{"formula": "wurtzite BeO", "case": "carbon on the beryllium site, net charge -2, off-centre C in the optimised geometry, akin to an interstitial with an adjacent vacancy", "xc": "HSE06", "on-site force constant of C (softest direction) [eV/Å²]": 9.7, "on-site force constant of C (intermediate direction) [eV/Å²]": 31.8, "on-site force constant of C (stiffest direction) [eV/Å²]": 74.2}